Formula	Symmetry	System	Theory	Remark	Result
loss of one H atom from adsorbed CH$_2$NH$_2$ to the Mo(321) surface, leaving CHNH$_2$* and H*	-	-	harmonic transition-state theory on optB88-vdW//rev-vdW-DF2	the same calculation in rev-vdW-DF2 missed its lab check on barriers	log10 k$_{fwd}$ (s⁻¹) at 200 °C 4.6; log10 k$_{fwd}$ (s⁻¹) at 300 °C 6.0; log10 k$_{fwd}$ (s⁻¹) at 400 °C 7.0; 300 °C reverse rate constant per site at unit coverages, log10(k/s⁻¹) 4.0
oxygen at the Σ9 (221)[1-10] symmetric tilt grain boundary in fcc iridium	-	one solute atom per 0.89 nm²	r2SCAN	not checked against measurements	E(solute at its most stable site on either fracture surface) − E(solute on a substitutional site in bulk Ir) -4.30 eV
CH$_3$N(CH$_3$)CHCH(CH$_3$)O(ads) → CH$_3$CHCHN(CH$_3$)CH$_3$(ads) + O(ads) on NiSi(111) with mixed Ni/Si termination	-	-	optB88-vdW//rev-vdW-DF2	not checked against measurements	ΔE$_{rxn}$ (species adsorbed separately) -1.02 eV
Ru	P6$_3$/mmc	coherent (10-11) twin boundary	PBEsol on r2SCAN geometries	not checked against measurements	planar fault energy 617 mJ/m²
gas-phase dissociative electron attachment e⁻ + SiMe3(OtBu) → SiMe3 + OtBu⁻	-	-	r2SCAN-D4//ωB97X-D3(BJ)	not checked against measurements	E$_{th}$ (thermochemical, 0 K) 3.02 eV
5-atom Ir cluster on the bare IrO$_2$(110) surface	-	lowest form found, unreacted with the surface	PBEsol	the same calculation in r2SCAN+rVV10 missed its lab check; the thin slab distorts	E$_{form}$ per atom (vs. bulk metal) 1.62 eV; E$_b$/n relative to isolated gas-phase atoms (positive = bound) 6.75 eV; dissociation energy into adsorbed 3-atom and 2-atom clusters 3.59 eV
dissociation of adsorbed SiF$_2$CH$_3$ into adsorbed CH$_3$ and SiF$_2$ on the Si-terminated C54 TiSi$_2$(111) surface	-	-	rev-vdW-DF2	-	C-Si separation at the saddle point for the dissociating bond 2.20 Å; imaginary frequency of the transition state (magnitude, rigid slab) 178 cm^-1; net charge on the adsorbate at the saddle point (Bader partitioning) -0.55 e; E$_{ZPE}$(TS) − E$_{ZPE}$(IS) -0.02 eV
Fe-doped polar orthorhombic Hf$_{0.5}$Zr$_{0.5}$O$_2$ (Pca2₁) with Fe on 12.5% of cation sites and charge-compensating vacancies on 3.12% of O sites	-	stress-free, one quasi-random Hf14Zr14Fe4O62 cell	r2SCAN	not checked against measurements	a-axis length 5.265 Å; b-axis lattice parameter 5.032 Å; lattice constant c 5.078 Å
reaction cyclo[CH2CH2CHCHCH]* → CpH* + H* on Si-terminated PtSi(011) (axes b < a < c)	-	-	RPBE//rev-vdW-DF2	-	energy barrier for the surface reaction from the adsorbed initial state 0.95 eV
a free-standing (011) film of 8 cation layers cut from polar orthorhombic (Pca21) Hf0.5Zr0.5O2	-	polar axis c, Hf and Zr in alternate planes, with 1 × (Cl⁻ added on the positive face and H⁺ added on the negative face) per 37 Å² cell	r2SCAN+rVV10	not checked against measurements	projection of the mid-slab polar displacement onto its bulk direction, normalized by the bulk magnitude 106 %; in-plane polar displacement of cations relative to anions at the film centre (magnitude) 0.214 Å; polar shift of the cation sublattice against the anion sublattice at the slab center, toward the positive face 0.217 Å
one Cu atom on a free-standing pristine TaS$_2$ monolayer with the trigonal prismatic 1H structure	-	-	RPBE on rev-vdW-DF2 geometries	not checked against measurements	energy barrier for passing through the monolayer from the landing site 3.27 eV
coherent rutile TiO$_2$/GeO$_2$ multilayer with periodic (100) stacking	-	2 and 2 cation planes in turn, stress-free, space group Pmn21, the ideal rutile cell's axes	LDA	the same calculation in r2SCAN+rVV10 missed its lab check; undoped rutile TiO2 comes out much too soft	soft-mode frequency along the a axis 269 cm^-1; soft TO mode frequency for E ∥ b 238 cm^-1; frequency of the c-polarised soft phonon 114 cm^-1; soft-mode fraction of the ionic dielectric constant along a 0.59; b-axis soft-mode contribution normalized to the b-axis ionic dielectric constant 0.50; Δε$_{soft}$/ε$_{ion}$ along c 0.58